the aqueous cleavage of the Si-O bond of Si(OH)2-O in the ring Si(OH)2O(SiH2O)3 (a cluster model of SiO2) by OH⁻, 3 further explicit waters, etchant at 1 mol/L, associative path by B3LYP-D4/C-PCM (remark: this method missed its lab check) => ΔG at 25 °C from the lower to the upper of the two points defining the ωB97M-V barrier 78.9 kJ mol⁻¹
bare Co(0001), reaction Hf(NMe2)4 → C8H23HfN4* + H* (by C-H scission; Hf(NMe2)4 = tetrakis(dimethylamido)hafnium) at a full inhibitor layer of acetic acid (bound by AcOH → C2H3O2* + ½ H2; 6.8 per nm²), less one molecule per cell,, 1.47 nm² cell by optB88-vdW//r2SCAN+rVV10 (remark: not checked against measurements; an unconfirmed saddle) => apparent barrier (transition state vs. separated reactants) 0.51 eV, surface reaction barrier starting from the adsorbed state 1.50 eV
Ca-Hf co-doped wurtzite AlN with 8.33% Ca and 8.33% Hf on the cation sites, (0001) film at 0% biaxial strain, one quasi-random Al40Ca4Hf4N48 cell, single domain by LDA (remark: not checked against measurements) => piezoelectric constant e33 1.91 C/m², piezoelectric constant e31 -0.71 C/m², piezoelectric constant e15 -0.38 C/m², e31,eff of a substrate-clamped thin film -1.57 C/m²
WO2Br2* → WO2Br* + Br* on W(110) by harmonic transition-state theory on optB88-vdW//rev-vdW-DF2 (remark: the same calculation in rev-vdW-DF2 missed its lab check on barriers; a bond is so stretched that an adsorbate may be little more than its pieces) => log10 k_f(200 °C) in s⁻¹ 9.5, log10 k_f(300 °C) in s⁻¹ 10.1, log10 k_f(400 °C) in s⁻¹ 10.5
CH3NHCH* → CH3NHC* + H* on Ir(111) by harmonic transition-state theory on optB88-vdW//rev-vdW-DF2 (remark: the same calculation in rev-vdW-DF2 missed its lab check on barriers) => log10 k_f(200 °C) in s⁻¹ 5.4, log10 k_f(300 °C) in s⁻¹ 6.8, log10 k_f(400 °C) in s⁻¹ 7.9, log10 of the reverse rate constant in s⁻¹ at 300 °C, per site at unit coverages 1.7
the aqueous cleavage of the Mo-O bond of MoO2(OH)-OMoO2OH (a cluster model of MoO3) by H3PO4, 3 further explicit waters, etchant at 1 mol/L, a path on which the metal first binds the new group by LC-ωPBE-D3(BJ)/SMD//B3LYP-D4 (remark: this method missed its lab check; includes the metal's uptake of water; the metal may hold too few waters; forms with a further bridge, which can be much lower, were left out) => Gibbs free energy of the reactant complex relative to the separated reactants at 25 °C 1.4 kJ mol⁻¹, G_rel of the 1st TS (forming Mo–O bond, 25 °C, zero at separated reactants) 15.2 kJ mol⁻¹, ΔG of the intermediate vs. separated reactants (bond intact, new ligand other than H2O on the metal, 25 °C) 9.9 kJ mol⁻¹, relative free energy of TS2 at 25 °C (Mo-O cleavage, separated reactants taken as zero) 21.4 kJ mol⁻¹, Gibbs free energy of the product complex relative to the separated reactants at 25 °C 10.1 kJ mol⁻¹
an isolated pair of neutral Sr and Nb atoms, lowest electronic state found, head-on collision, by centre-of-mass energy by scalar-relativistic Hartree-Fock (remark: not checked against measurements) => distance of closest approach at 1 eV 2.477 Å, distance of closest approach at 3 eV 2.166 Å, distance of closest approach at 10 eV 1.803 Å, distance of closest approach at 30 eV 1.496 Å, distance of closest approach at 100 eV 1.181 Å, distance of closest approach at 300 eV 0.914 Å
wurtzite GaN, gallium-site magnesium next to a gallium vacancy, charge -1, spin 3/2, about C1 symmetry, nucleus: N with 2 Ga at 1.89 Å and 1 Mg at 2.01 Å, with the most spin by HSE06 => p-projected spin magnetization within the atom's PAW sphere 0.534 electrons